## Pb5Ba3S8 (space group R-3m, No. 166)
r²SCAN+rVV10 results
mean effective mass m* of the heavier charge carrier: 0.33 m0

## GeNCl (space group Pca2_1, No. 29)
the Bethe-Salpeter equation (on r²SCAN's bands) results
lowest singlet exciton binding energy from the Bethe–Salpeter equation: 0.620 eV
first bright exciton energy above S1: 0.000 meV
total oscillator strength of the first bright excitonic transition: 0.19 per nm³
exciton singlet–triplet splitting: 291.5 meV